Calculated properties

HSE06 run on InGa₃P₃Sb (#6) (remark: without LO-TO splitting) finished: top zone-centre optical mode = 350 cm⁻¹
optPBE-vdW run on CdPb₂S₃ (#71), fixed MgPb₂S₃ cell finished: calculated VBM–CBM gap = 0.48 eV
r2SCAN run on 2H-YCuO₂ (#194) finished: average volume per atom = 15.3 Å³/atom
r2SCAN run on SrCaNI (#186) (remark: doubtful) finished: directional harmonic mean hole mass ⟨1/mh*⟩⁻¹ = 5.679 m₀
MACE-MPA-0 (machine-learned potential) run on Ta3MoSi2 (Fmm2) finished: formation energy from the elements = -0.49 eV per atom
HSE06 run on LuNiZn₄ (#187) (remark: doubtful: it includes the strain energy of another functional's geometry) finished: formation energy from the elements = -0.32 eV per atom
PET-OMAD-S (machine-learned potential) run on Mo₃IrAgAl₃ (#156) finished: C44 = 44.53 GPa, ν (Hill average) = 0.343, polycrystalline longitudinal sound velocity = 5.260 km s⁻¹, speed of sound (shear waves, polycrystal) = 2.570 km s⁻¹, Debye characteristic temperature from elastic data = 339.8 K
LDA run on Hf₂RuZn (#123) finished: DOS within ~0.2 eV of EF = 0.390 states/eV per atom, average Fermi velocity = 3.647 10⁵ m/s